{"compound": "TiMoN", "space_group": "R3m, no. 160", "method": "DFT (PBEsol)", "DOS within ~0.2 eV of EF [states/eV per atom]": 0.548, "mean Fermi velocity ⟨vF⟩ [10⁵ m/s]": 3.753, "polycrystalline shear modulus in the Voigt-Reuss-Hill approximation [GPa]": 61.06, "isotropic Young's modulus in the Voigt–Reuss–Hill (VRH) scheme [GPa]": 169.1, "single-crystal elastic constant C11 [GPa]": 403.9, "single-crystal elastic constant C12 [GPa]": 131.1}
{"compound": "ZrNbCN", "space_group": "P3m1, no. 156", "method": "DFT (PBE)", "DOS within ~0.2 eV of EF [states/eV per atom]": 0.202, "mean Fermi velocity ⟨vF⟩ [10⁵ m/s]": 4.669}
{"compound": "IrCuAl4", "space_group": "I422, no. 97", "method": "RPBE", "DOS within ~0.2 eV of EF [states/eV per atom]": 0.363}
{"compound": "B2 TaMo", "system": "on the lattice of WMo", "method": "DFT (PBEsol)", "DOS within ~0.2 eV of EF [states/eV per atom]": 0.520, "mean Fermi velocity ⟨vF⟩ [10⁵ m/s]": 8.987, "direction-averaged Drude plasma frequency [eV]": 8.684, "(ρλ)_avg over directions [10⁻¹⁶ Ω m²]": 6.289}
{"compound": "B32 LiZn", "method": "DFT (PBEsol)", "DOS within ~0.2 eV of EF [states/eV per atom]": 0.304, "mean Fermi velocity ⟨vF⟩ [10⁵ m/s]": 10.16, "direction-averaged Drude plasma frequency [eV]": 7.939, "(ρλ)_avg over directions [10⁻¹⁶ Ω m²]": 8.346}
{"compound": "ZrTi2C3", "space_group": "P-3m1, no. 164", "method": "DFT (PBE)", "DOS within ~0.2 eV of EF [states/eV per atom]": 0.152}
{"compound": "AuAg2Cd", "space_group": "P-3m1", "system": "on the lattice of AuAg2In", "method": "PBEsol+SOC", "DOS within ~0.2 eV of EF [states/eV per atom]": 0.311, "mean Fermi velocity ⟨vF⟩ [10⁵ m/s]": 10.23}
{"compound": "Nb2CSi", "space_group": "P-6m2, no. 187", "system": "on the lattice of W2CSi", "method": "DFT (PBE)", "DOS within ~0.2 eV of EF [states/eV per atom]": 0.539, "mean Fermi velocity ⟨vF⟩ [10⁵ m/s]": 2.846}